Relaxed structures from a DFT study of Sc on W's site at the 1/2⟨111⟩ 71° mixed dislocation in W (Im-3m)

They can include metastable forms and reference structures, such as a clean host or a free molecule. Learned potentials proposed many of the starting structures, and made any amorphous part.

The defect in the dipole's cell (ScW608), relaxed in PBEsol with the first 420 atoms held:
609
Lattice="37.532 0 -0.4553 1.2473 31.2353 0.4388 0 0 8.1959" pbc="T T T"
W 36.922 8.81 -0.157
W 33.022 10.916 -0.154
W 36.726 13.341 -0.213
W 25.342 1.913 -0.13
W 33.29 2.059 -0.055
W 29.279 4.149 -0.1
W 21.42 4.219 -0.142
W 37.208 4.397 -0.07
W 25.363 6.362 -0.116
W 33.159 6.452 -0.11
W 17.566 6.561 -0.118
W 29.231 8.595 -0.12
W 21.526 8.669 -0.101
W 25.385 10.83 -0.106
W 17.797 11.057 -0.054
W 21.614 13.177 -0.065
W 37.399 0.061 0.01
W 13.908 8.953 -0.039
W 6.756 9.249 0.12
W 10.371 11.446 0.058
W 6.653 13.708 0.131
W 2.994 11.273 0.212
W 22.564 31.059 0.244
W 3.523 6.744 0.343
W 3.838 2.419 0.469
W 7.911 0.322 0.568
W 7.907 4.784 0.565
W 15.943 0.062 0.672
W 20.04 2.066 0.737
W 11.978 2.424 0.666
W 35.546 11.012 0.735
W 27.98 1.911 0.811
W 24.043 4.155 0.781
W 31.907 4.207 0.823
W 16.131 4.413 0.751
W 27.957 6.356 0.797
W 20.171 6.474 0.792
W 35.771 6.537 0.798
W 12.288 6.76 0.789
W 24.091 8.611 0.802
W 31.803 8.641 0.783
W 16.423 8.842 0.838
W 27.934 10.818 0.79
W 20.313 10.959 0.836
W 35.968 2.169 0.872
W 12.826 11.303 0.92
W 16.62 13.393 0.892
W 16.709 17.959 0.935
W 9.076 9.259 1.008
W 9.16 13.718 0.997
W 12.926 15.843 0.955
W 9.161 18.182 1.005
W 5.337 20.39 1.029
W 12.977 20.359 0.983
W 16.852 22.491 0.982
W 9.16 22.655 1.008
W 13.052 24.835 1.013
W 5.264 24.85 1.003
W 1.271 26.945 0.972
W 17.036 26.93 1.043
W 9.16 27.111 1.008
W 5.193 29.272 0.968
W 13.122 29.267 1.047
W 5.451 11.428 1.072
W 1.678 13.475 1.123
W 5.385 15.907 1.051
W 1.912 8.925 1.174
W 2.36 4.516 1.311
W 6.277 6.861 1.318
W 2.561 0.18 1.399
W 6.558 2.53 1.437
W 37.383 29.07 1.386
W 10.575 0.283 1.526
W 14.682 2.297 1.61
W 10.719 4.663 1.593
W 22.698 1.971 1.667
W 30.627 1.967 1.747
W 26.66 4.128 1.707
W 18.784 4.309 1.671
W 34.549 4.293 1.742
W 22.768 6.404 1.702
W 30.556 6.389 1.712
W 14.949 6.658 1.708
W 26.66 8.584 1.707
W 18.968 8.748 1.732
W 34.368 8.715 1.682
W 30.483 10.849 1.685
W 22.843 10.88 1.731
W 11.452 9.096 1.848
W 15.3 11.17 1.795
W 19.111 13.28 1.779
W 15.421 15.735 1.838
W 7.911 11.514 1.931
W 11.654 13.638 1.864
W 7.902 15.95 1.929
W 11.69 18.141 1.892
W 15.507 20.279 1.878
W 7.886 20.421 1.924
W 4.017 22.598 1.932
W 11.729 22.629 1.912
W 15.649 24.765 1.923
W 7.863 24.883 1.917
W 3.912 27.032 1.891
W 11.777 27.084 1.933
W 7.839 29.327 1.903
W 4.376 9.074 2.019
W 4.16 13.613 1.998
W 4.102 18.114 1.963
W 15.78 29.173 1.978
W 19.877 31.177 2.043
W 0.517 11.131 2.072
W 0.861 6.637 2.158
W 35.952 31.177 2.249
W 5.245 0.282 2.342
W 1.129 2.289 2.257
W 5.096 4.655 2.27
W 9.261 2.533 2.429
W 13.256 0.18 2.469
W 17.369 2.176 2.541
W 9.531 6.867 2.54
W 36.726 13.341 2.519
W 25.342 1.913 2.602
W 29.279 4.149 2.632
W 21.42 4.219 2.59
W 13.451 4.529 2.555
W 25.363 6.362 2.616
W 33.159 6.452 2.622
W 17.566 6.561 2.614
W 29.231 8.595 2.612
W 21.526 8.669 2.631
W 36.922 8.81 2.575
W 25.385 10.83 2.626
W 33.022 10.916 2.578
W 37.399 0.061 2.742
W 33.29 2.059 2.677
W 37.208 4.397 2.662
W 13.908 8.953 2.693
W 17.797 11.057 2.678
W 21.614 13.177 2.667
W 14.137 13.515 2.74
W 17.91 15.619 2.723
W 10.371 11.446 2.79
W 10.42 15.925 2.807
W 14.206 18.062 2.78
W 6.628 18.173 2.849
W 18.023 20.182 2.768
W 10.435 20.409 2.82
W 6.588 22.644 2.835
W 14.294 22.57 2.815
W 18.254 24.677 2.832
W 2.66 24.786 2.824
W 10.456 24.877 2.831
W 6.541 27.09 2.815
W 2.529 29.18 2.769
W 10.478 29.326 2.844
W 6.756 9.249 2.852
W 2.994 11.273 2.944
W 6.653 13.708 2.863
W 2.88 15.809 2.904
W 2.798 20.323 2.869
W 14.401 27.02 2.856
W 18.451 29.062 2.905
W 22.564 31.059 2.976
W 3.523 6.744 3.075
W 3.838 2.419 3.201
W 7.911 0.322 3.3
W 7.907 4.784 3.297
W 15.943 0.062 3.404
W 11.978 2.424 3.398
W 27.98 1.911 3.543
W 20.04 2.066 3.469
W 24.043 4.155 3.513
W 16.131 4.413 3.483
W 27.957 6.356 3.529
W 20.171 6.474 3.524
W 35.771 6.537 3.53
W 12.288 6.76 3.521
W 24.091 8.611 3.534
W 31.803 8.641 3.515
W 27.934 10.818 3.522
W 35.546 11.012 3.467
W 35.968 2.169 3.604
W 31.907 4.207 3.555
W 16.423 8.842 3.57
W 20.313 10.959 3.568
W 16.62 13.393 3.624
W 9.076 9.259 3.741
W 12.826 11.303 3.652
W 9.16 13.718 3.729
W 12.926 15.843 3.687
W 16.709 17.959 3.667
W 9.161 18.182 3.737
W 12.977 20.359 3.715
W 16.852 22.491 3.714
W 9.16 22.655 3.74
W 13.052 24.835 3.745
W 5.264 24.85 3.735
W 1.271 26.945 3.704
W 9.16 27.111 3.74
W 5.193 29.272 3.7
W 5.451 11.428 3.804
W 5.385 15.907 3.783
W 5.337 20.39 3.761
W 17.036 26.93 3.775
W 13.122 29.267 3.779
W 1.912 8.925 3.906
W 1.678 13.475 3.855
W 2.36 4.516 4.043
W 6.277 6.861 4.05
W 2.561 0.18 4.131
W 37.383 29.07 4.118
W 6.558 2.53 4.169
W 10.576 0.283 4.258
W 14.682 2.297 4.342
W 10.719 4.663 4.325
W 22.698 1.971 4.399
W 26.66 4.128 4.439
W 18.784 4.309 4.403
W 22.768 6.404 4.434
W 30.556 6.389 4.444
W 14.949 6.658 4.44
W 26.66 8.584 4.439
W 34.368 8.715 4.414
W 30.483 10.849 4.417
W 30.627 1.967 4.479
W 34.549 4.293 4.474
W 18.968 8.748 4.464
W 22.843 10.88 4.463
W 15.3 11.17 4.526
W 19.111 13.28 4.511
W 11.452 9.096 4.58
W 11.655 13.638 4.596
W 15.421 15.735 4.57
W 11.69 18.141 4.624
W 15.507 20.279 4.61
W 11.729 22.629 4.644
W 7.863 24.883 4.649
W 3.912 27.032 4.623
W 7.839 29.327 4.635
W 7.911 11.514 4.663
W 4.16 13.613 4.73
W 7.902 15.95 4.661
W 4.102 18.114 4.695
W 7.886 20.421 4.656
W 4.017 22.598 4.664
W 15.649 24.765 4.655
W 11.777 27.084 4.665
W 15.78 29.173 4.71
W 4.376 9.074 4.751
W 0.517 11.131 4.804
W 19.877 31.177 4.775
W 0.861 6.637 4.89
W 1.129 2.289 4.989
W 5.096 4.655 5.002
W 35.952 31.177 4.981
W 5.245 0.282 5.074
W 13.256 0.18 5.201
W 9.261 2.533 5.161
W 25.342 1.913 5.334
W 17.369 2.176 5.273
W 21.42 4.219 5.322
W 13.451 4.529 5.287
W 25.363 6.362 5.348
W 17.566 6.561 5.346
W 9.53 6.866 5.272
W 29.231 8.595 5.344
W 36.922 8.81 5.307
W 33.022 10.916 5.31
W 36.726 13.341 5.251
W 33.29 2.059 5.409
W 29.279 4.149 5.364
W 37.207 4.397 5.394
W 33.159 6.452 5.354
W 21.526 8.669 5.363
W 13.908 8.953 5.425
W 25.385 10.83 5.358
W 17.797 11.057 5.41
W 21.614 13.177 5.399
W 37.399 0.061 5.474
W 10.371 11.446 5.522
W 14.137 13.515 5.472
W 17.91 15.619 5.455
W 10.42 15.925 5.539
W 14.206 18.062 5.511
W 18.023 20.182 5.5
W 14.294 22.57 5.547
W 6.541 27.09 5.547
W 2.529 29.18 5.501
W 6.756 9.249 5.584
W 6.653 13.708 5.595
W 2.88 15.809 5.636
W 6.628 18.173 5.581
W 2.798 20.323 5.601
W 10.435 20.409 5.552
W 6.588 22.644 5.567
W 18.254 24.677 5.564
W 2.66 24.786 5.556
W 10.456 24.877 5.563
W 14.401 27.02 5.588
W 18.451 29.062 5.637
W 10.478 29.326 5.576
W 2.994 11.273 5.676
W 22.564 31.059 5.708
W 3.523 6.744 5.807
W 3.838 2.419 5.933
W 7.911 0.322 6.032
W 7.907 4.784 6.029
W 15.943 0.062 6.136
W 11.978 2.424 6.13
W 20.04 2.066 6.201
W 24.043 4.155 6.245
W 16.131 4.413 6.215
W 31.803 8.641 6.246
W 35.546 11.012 6.199
W 27.98 1.911 6.275
W 35.968 2.169 6.336
W 31.907 4.207 6.287
W 27.957 6.356 6.261
W 20.171 6.474 6.256
W 35.771 6.537 6.262
W 12.288 6.76 6.253
W 24.091 8.611 6.266
W 16.423 8.842 6.302
W 27.934 10.818 6.254
W 20.313 10.959 6.3
W 12.826 11.303 6.384
W 16.62 13.393 6.356
W 12.926 15.843 6.419
W 16.709 17.959 6.399
W 12.977 20.359 6.447
W 16.852 22.491 6.446
W 1.271 26.945 6.436
W 5.193 29.272 6.432
W 9.076 9.26 6.472
W 5.451 11.428 6.536
W 9.16 13.718 6.46
W 5.385 15.907 6.515
W 9.161 18.182 6.469
W 5.337 20.39 6.493
W 9.16 22.655 6.472
W 13.052 24.835 6.477
W 5.264 24.85 6.467
W 17.036 26.93 6.507
W 9.16 27.111 6.472
W 13.122 29.267 6.511
W 1.912 8.925 6.638
W 1.678 13.475 6.587
W 2.36 4.516 6.775
W 6.277 6.861 6.782
W 2.561 0.18 6.863
W 6.558 2.53 6.901
W 37.383 29.07 6.85
W 10.575 0.283 6.99
W 22.698 1.971 7.132
W 14.682 2.297 7.074
W 18.784 4.309 7.135
W 10.719 4.663 7.057
W 34.368 8.715 7.146
W 30.483 10.849 7.149
W 30.627 1.967 7.211
W 26.66 4.128 7.171
W 34.549 4.293 7.206
W 22.768 6.404 7.166
W 30.556 6.389 7.176
W 14.949 6.658 7.172
W 26.66 8.584 7.171
W 18.968 8.748 7.196
W 22.843 10.88 7.195
W 19.111 13.28 7.243
W 11.452 9.096 7.312
W 15.3 11.17 7.259
W 11.654 13.638 7.328
W 15.421 15.735 7.302
W 15.507 20.279 7.342
W 7.911 11.514 7.395
W 7.902 15.95 7.393
W 4.102 18.114 7.427
W 11.69 18.141 7.356
W 7.886 20.421 7.388
W 4.017 22.598 7.396
W 11.729 22.629 7.376
W 15.649 24.765 7.387
W 7.863 24.883 7.381
W 3.912 27.032 7.355
W 11.777 27.084 7.397
W 15.78 29.173 7.442
W 7.839 29.327 7.367
W 4.376 9.074 7.483
W 0.517 11.131 7.536
W 4.16 13.613 7.462
W 19.877 31.177 7.507
W 0.861 6.637 7.622
W 1.129 2.289 7.721
W 5.096 4.655 7.734
W 35.952 31.177 7.713
W 5.245 0.282 7.806
W 13.256 0.18 7.933
W 9.261 2.532 7.893
W 17.369 2.176 8.005
W 13.451 4.529 8.019
W 9.531 6.866 8.004
W 14.137 13.515 8.204
W 17.91 15.619 8.187
W 14.206 18.062 8.244
W 18.023 20.182 8.232
W 2.529 29.18 8.234
W 10.42 15.925 8.271
W 6.628 18.173 8.313
W 2.798 20.323 8.333
W 10.435 20.409 8.284
W 6.588 22.644 8.299
W 14.294 22.57 8.279
W 18.254 24.677 8.296
W 2.66 24.786 8.288
W 10.456 24.877 8.295
W 14.401 27.02 8.32
W 6.541 27.09 8.279
W 10.478 29.326 8.308
W 2.88 15.809 8.368
W 18.451 29.062 8.369
W 29.192 13.066 -0.136
W 26.314 24.368 0.194
W 22.373 26.707 0.163
W 26.562 28.705 0.289
W 30.577 30.96 0.373
W 30.74 26.598 0.452
W 34.695 28.952 0.456
W 35.297 20.11 0.638
W 34.957 24.6 0.552
W 31.718 13.125 0.75
W 35.431 15.555 0.688
W 31.658 17.626 0.72
W 31.446 22.166 0.692
W 24.13 13.096 0.821
W 27.919 15.288 0.783
W 24.165 17.595 0.849
W 27.897 19.713 0.787
W 20.399 15.502 0.876
W 20.518 20.067 0.919
W 24.355 22.136 0.872
W 1.452 22.523 1.031
W 20.874 24.58 1.007
W 1.59 18.018 1.078
W 25.106 26.574 1.13
W 21.14 28.94 1.105
W 25.245 30.956 1.19
W 29.266 28.715 1.281
W 33.261 31.062 1.315
W 29.562 24.393 1.416
W 33.466 26.727 1.403
W 37.804 20.226 1.521
W 33.889 22.314 1.526
W 37.581 24.701 1.459
W 34.229 13.222 1.634
W 37.92 15.685 1.568
W 34.139 17.764 1.589
W 30.358 19.825 1.631
W 26.659 13.055 1.709
W 30.436 15.331 1.663
W 26.663 17.521 1.714
W 26.73 21.968 1.713
W 22.893 15.392 1.758
W 19.199 17.844 1.822
W 22.988 19.929 1.795
W 19.396 22.397 1.875
W 23.541 24.476 1.931
W 19.691 26.825 1.963
W 23.846 28.812 2.052
W 27.908 30.918 2.147
W 27.919 26.465 2.155
W 31.99 28.828 2.245
W 36.146 26.841 2.329
W 36.431 22.428 2.413
W 32.306 24.502 2.372
W 32.939 15.43 2.541
W 36.624 17.899 2.471
W 32.821 19.963 2.499
W 29.192 13.066 2.597
W 25.4 15.309 2.639
W 29.168 17.526 2.584
W 29.05 22.005 2.628
W 21.682 17.719 2.706
W 25.437 19.782 2.661
W 21.908 22.283 2.753
W 26.316 24.378 2.927
W 22.374 26.706 2.895
W 26.562 28.709 3.022
W 30.576 30.961 3.104
W 30.739 26.598 3.178
W 34.696 28.953 3.188
W 34.961 24.6 3.282
W 35.432 15.555 3.419
W 31.657 17.629 3.448
W 35.3 20.11 3.367
W 31.444 22.172 3.415
W 31.718 13.124 3.482
W 27.918 15.287 3.514
W 27.901 19.719 3.513
W 24.13 13.096 3.554
W 20.399 15.502 3.608
W 24.164 17.593 3.58
W 24.361 22.134 3.598
W 20.516 20.066 3.65
W 20.874 24.581 3.738
W 1.59 18.018 3.81
W 1.449 22.523 3.763
W 21.14 28.941 3.837
W 25.11 26.571 3.863
W 25.245 30.956 3.922
W 29.268 28.716 4.013
W 33.261 31.062 4.048
W 29.559 24.409 4.119
W 33.465 26.728 4.136
W 37.583 24.701 4.192
W 37.92 15.685 4.301
W 34.138 17.764 4.323
W 37.805 20.225 4.255
W 33.905 22.314 4.262
W 26.659 13.054 4.441
W 34.229 13.222 4.367
W 30.437 15.332 4.396
W 26.66 17.516 4.447
W 30.366 19.809 4.369
W 26.724 21.966 4.443
W 22.892 15.392 4.491
W 22.989 19.931 4.529
W 19.199 17.845 4.554
W 19.398 22.395 4.608
W 23.544 24.474 4.663
W 19.691 26.825 4.696
W 23.844 28.812 4.783
W 27.921 26.47 4.886
W 27.909 30.918 4.88
W 31.991 28.831 4.976
W 36.428 22.428 5.145
W 32.315 24.499 5.098
W 36.146 26.841 5.06
W 36.624 17.898 5.202
W 32.825 19.969 5.224
W 29.192 13.066 5.328
W 32.94 15.43 5.272
W 29.161 17.527 5.31
W 29.051 22.018 5.296
W 25.4 15.31 5.37
W 21.681 17.72 5.437
W 25.442 19.776 5.385
W 21.904 22.283 5.482
W 22.374 26.705 5.627
W 26.339 24.374 5.663
W 26.561 28.707 5.753
W 30.576 30.961 5.837
W 30.741 26.599 5.912
W 34.695 28.952 5.92
W 34.961 24.601 6.016
W 35.3 20.108 6.102
W 31.426 22.167 6.146
W 31.718 13.124 6.214
W 27.919 15.286 6.247
W 35.432 15.555 6.152
W 31.653 17.634 6.182
W 27.913 19.734 6.25
W 24.13 13.097 6.286
W 20.399 15.502 6.34
W 24.163 17.594 6.313
W 24.365 22.135 6.332
W 20.517 20.066 6.384
W 1.59 18.018 6.543
W 1.451 22.523 6.496
W 20.874 24.581 6.471
W 25.109 26.571 6.593
W 21.14 28.94 6.569
W 29.266 28.714 6.746
W 25.244 30.956 6.654
W 29.588 24.436 6.816
W 33.262 31.063 6.78
W 37.582 24.7 6.924
W 33.465 26.724 6.868
W 37.92 15.685 7.032
W 37.804 20.227 6.986
W 33.904 22.314 6.991
W 34.23 13.221 7.099
W 30.435 15.333 7.126
W 34.137 17.766 7.054
W 30.368 19.805 7.095
W 26.659 13.056 7.173
W 22.893 15.392 7.223
W 26.659 17.515 7.176
W 26.693 21.955 7.162
W 19.199 17.845 7.286
W 22.99 19.93 7.259
W 19.395 22.396 7.34
W 23.541 24.475 7.393
W 19.691 26.825 7.428
W 23.844 28.812 7.515
W 27.92 26.462 7.623
W 27.909 30.918 7.611
W 31.988 28.826 7.708
W 32.3 24.495 7.833
W 36.147 26.841 7.793
W 36.624 17.898 7.935
W 36.425 22.428 7.879
W 32.938 15.433 8.003
W 29.165 17.527 8.045
W 32.82 19.968 7.959
W 25.401 15.312 8.104
W 25.441 19.783 8.12
Sc 29.018 22.058 8.058
W 21.681 17.719 8.17
W 21.911 22.283 8.215
